Calculated properties

Compound & Space group & Method & Remark & Formation energy [eV/atom] \\
\hline
NbRe$_3$ & P4$_2$/mmc & r²SCAN & - & -0.1 \\
SrCaAsBr & R3m & RPA@r2SCAN & - & -1.8 \\
Ca$_2$NiSbO$_6$ & Fm$\bar{3}$m & TM & - & -2.0 \\
zinc cyanamide & R$\bar{3}$m & PET-MAD-S 1.6 (machine-learned potential) & - & -0.2 \\
CdHg$_2$S$_3$ & Cmc2$_1$ & PBEsol+D3(BJ) & doubtful: it includes the strain energy of another functional's geometry & -0.4 \\
YZr$_2$N$_3$ & P$\bar{3}$m1 & rev-vdW-DF2 & - & -2.0 \\
ZrAuInSn & Pmmm & MS1 & - & -0.5 \\
Sr$_2$In$_2$Al$_2$Te$_5$Se$_3$ & P1 & PET-MAD-S 1.6 (machine-learned potential) & - & -1.1 \\
MoCu2Ni & P4/mmm & HSE & doubtful: a missing or small moment may come from starting with too little spin, or none & 0.5 \\
CaBi$_2$S$_4$ & Cmcm & GGA-PBEsol & - & -0.9 \\
Cs$_3$KPt$_2$H$_4$ & P$\bar{4}$m2 & r2SCAN+D3(BJ)-ATM & - & -0.4 \\
Ge$_2$Bi$_2$TeSe$_5$ & Cm & MACE-MPA-0+D3(BJ) (machine-learned potential) & - & -0.3 \\
MgLaAg$_2$Hg$_2$ & P$\bar{3}$m1 & HSE & - & -0.3 \\
CsCu3SSe & P3m1 & HSE & - & -0.7 \\
Ca$_2$ZnGa$_3$Al$_4$ & P$\bar{4}$m2 & HSE & - & -0.3 \\
Ca$_2$Al$_4$SeS$_7$ & Pm & r²SCAN & - & -1.6 \\
Po3Se2S4 & P1 & r2SCAN+D3(BJ) & - & -0.1 \\
MgCdZnSe$_3$ & R3m & GGA-PBEsol & - & -0.8 \\
ordered GaP$_{0.75}$Sb$_{0.25}$ & I$\bar{4}$2m & r2SCAN+SOC & doubtful: it includes the strain energy of another functional's geometry & -0.4 \\
Si2Al3 & R-3m & r²SCAN & - & 0.3 \\
CuHg$_2$GaSe$_4$ & I$\bar{4}$ & r2SCAN+rVV10 & - & -0.4 \\
Mo$_4$SiCN$_2$ & Pmm2 & HSE & - & -0.1 \\
CsYIn$_2$Cl$_6$ & R3 & GGA-PBEsol & - & -1.7 \\
Ti$_2$Mo$_2$Cu & I4/mmm & HSE & doubtful: it includes the strain energy of another functional's geometry & -0.1 \\